We ran r²SCAN on Br on O's site in rhombohedral BaTiO3 (space group R3m) and found that its minimum Br–Ti interatomic distance in charge state +1 is 2.39 Å and its Br dopant offset from the lattice site at q = +1 is 0.06 Å.